DFT results

crystal & case & theory & remark & elastic constant C11 [GPa] & elastic constant C22 [GPa] & elastic constant C33 [GPa] & elastic constant C23 [GPa] & elastic constant C13 [GPa] & elastic constant C12 [GPa] \\
\hline
Hf$_{0.5}$Zr$_{0.5}$O$_2$ in the polar orthorhombic phase (space group Pca2_1, No. 29) with uncompensated V_O on 3.12% of O sites & (111) film at +2% biaxial strain, one quasi-random Hf16Zr16O62 cell, single domain, axis 1 the long one and 3 along the polarization as counted from fluorite & LDA & not checked against measurements & 356 & 372 & 344 & 117 & 106 & 138 \\